DFT results

Calculations on SnCu₂Se₂S (Cmc2₁, #36) with HSE06 yield a net spin moment of 0.00 μB/atom.
Calculations on SbSi₁₅F₆₄ (P-43m, #215) with rev-vdW-DF2 (remark: the magnetic order is undecided) yield a net spin moment of 0.01 μB/atom.
With r2SCAN+rVV10, we obtain for the (0 0 1) SnHgAg₂TeSe₃ surface (Cm, #8) a specific surface energy of 0.32 J/m².
With r²SCAN, we obtain for ditantalum nitride (P-3m1, #164) a density of 15.58 g/cc, an energy above the convex hull of competing phases of 122 meV atom⁻¹, a cohesive energy of the solid of 7.81 eV per atom and a Fermi-level density of states of 0.37 per eV per atom. Measurements on Ta2N (P63/mmc) find a cohesive energy of 7.98 eV per atom (atomization enthalpy at 298 K, thermochemical cycle). Measurements on Ta2N (phase not stated) find a density of 15.46 g/cm³ (300 K).
With BEEF-vdW against the same mixture relaxed again, we obtain for Pd₅Ca (P6/mmm, #191) (compare: mixture) a ΔE vs. competing-phase mixture (BEEF-vdW) of 6 meV atom⁻¹.
Calculations on Cu₅Pt₂Ge (Pbam, #55) with r²SCAN yield a formation energy of -0.19 eV per atom.
With r²SCAN, we obtain for ZrBa₆O₈ (Fm-3m, #225) a formation energy of -2.99 eV per atom.
Calculations on the (010) surface of HgCd2S3 (Cc) with r2SCAN+rVV10 yield an ionisation energy of 6.17 eV.
Calculations on the (01-12) W₅Nb₃ surface (R-3m, #166) with r²SCAN yield a specific surface energy of 3.05 J/m².
Calculations on Ni₅Mo (C2/m, #12) with r²SCAN yield a modulus of rigidity of 99 GPa and a modulus of elasticity in tension of 262 GPa.
Calculations on Zr₄GeTe₅ (C2/m, #12) with r2SCAN+rVV10 yield a density of 6.49 g/cc, an energy above the convex hull of competing phases of 68 meV atom⁻¹, a cohesive energy of the solid of 5.04 eV per atom and a Fermi-level density of states of 0.48 per eV per atom.
With r2SCANh, we obtain for Al₄Ga₁₁InP₁₆ (I-42m, #121) a computed E_g (with SOC) of 2.32 eV, a density of 3.75 g/cc and an energy above the convex hull of competing phases of 8 meV atom⁻¹.